When wurtzite ZnS [P63mc] is calculated with the Wannier-Mott model (on r²SCAN's masses and permittivity), the calculated electron–hole binding energy counted in the optical gap E_opt is 0.07 eV.